DFT results

r²SCAN+U gives ZnNi4O6 [No. 63] a density of 6.45 g/cm³.
r²SCAN+rVV10 gives Cs2CaPuCl6 [Fm-3m] a site moments (Pu) of 5.40 μB.
r²SCAN predicts that MgRh2IrO6 [No. 146] has a magnetic moment of 0.0 μB per atom.
r²SCAN predicts that RbLiMgO2 [No. 12] has an electron density of states mass of 0.43 m_e, an effective density of conduction states at 300 K of 7e+18 per cm³, a distance to the next conduction band of 1.63 eV, a hole mass of 6.0 m_e, a hole density of states mass of 13 m_e and an effective density of valence states at 300 K of 1.2e+21 per cm³.